DFT results

Task: estimate the HSE06-D3(BJ)//r²SCAN+rVV10 result for the etch step (*Ge)(*GeH)(*Si)Si(OH) + HF(g) + H2O(g) → (*GeH)(*Si)SiF(OH) + *GeH + H2O(g) (HF breaking the Si-Ge back bond, with H2O as the proton's relay) on (100)-oriented Si0.5Ge0.5 with every surface dimer passivated as Si–OH and Ge–H, on alternate sides of the dimer row (attack on the 2.39 Å bond of Si, initial distances to O, Si, Ge and Ge of 1.66, 2.36, 2.39 and 2.47 Å respectively, 1.22 nm² slab cell) (remark: its k-points omit Γ, so the gap may be too wide; one random arrangement of the alloy).
Answer: calculated initial thin-slab band gap including surface states 1.89 eV, E_HOMO − E_vac of the slab before reaction -5.00 eV, pre-reaction lowest unoccupied energy level of the slab with respect to vacuum -3.11 eV, calculated thin-slab band gap including surface states at the transition state 1.91 eV, calculated electronic gap of the thin product slab (surface states included, no gas-phase products present) 2.04 eV and top of the slab's occupied states relative to vacuum at the end of the step, with any evolved gas removed -5.12 eV

Q: What does HSE06-D3(BJ)//r²SCAN+rVV10 give for the etch step (*N)2(*NH)Si(OH) + HCl(g) → (*N)2SiCl(OH)···*NH2 (HCl adding across the Si-N back bond (to *NH)) on OH/NH-terminated β-Si3N4(0001) (6.0 OH/nm², 6.0 NH/nm²) (in-plane cell area of 1.50 nm²) (remark: one edge is a state of the slab's back; the surface is metastable, as it has a lower form)?
A: The calculated initial thin-slab band gap including surface states is 5.02 eV, the E_HOMO − E_vac of the slab before reaction is -7.26 eV and the pre-reaction lowest unoccupied energy level of the slab with respect to vacuum is -2.24 eV.